Simulation summary

- Ta3Se4 [C2/m]: DFT (PBE) mean distance between the Se site and its first-shell neighbors 2.677 Å
- GaAlSe3 [C2/m]: DFT (r2SCAN) mean distance between the Se site and its first-shell neighbors 2.509 Å
- SnSiSe4 [C2]: DFT (PBEsol) mean distance between the Se site and its first-shell neighbors 2.345 Å
- TaSbSe5 [P2/m]: DFT (PBEsol) mean distance between the Se site and its first-shell neighbors 2.635 Å